At the r2SCAN level, ZrPbTeSe6 [Cm] (remark: doubtful: the cell and its end members may not have kept one structure) shows an energy of mixing ΔE_mix (reference states: Pb2TeSe6 and Zr2TeSe6, both in space group C2/m) of 55.60 meV atom⁻¹.